Simulation summary

Task: estimate the HSE06 result for ZnMoF5 in P21/c, no. 14.
Answer: sizes of the largest moments within atomic spheres (Mo) 1.71 μB

Q: What does r²SCAN give for Hf6CuSb2 in P-62m, no. 189?
A: The energy of formation is -0.46 eV per atom.

Q: What does r²SCAN give for Li4CuAl3O8 in R-3m, no. 166?
A: The distance to the next valence band of its spin is 0.39 eV.

Task: estimate the r²SCAN result for La2GeN in Cmcm, no. 63 (remark: metallic, and in good metals electrons carry most of the heat).
Answer: bulk over shear modulus 1.68, longitudinal sound speed 4.57 km/s, transverse sound speed 2.64 km/s, mean sound speed 2.93 km/s, Debye temperature 307 K and minimum lattice thermal conductivity 0.68 W/(m K)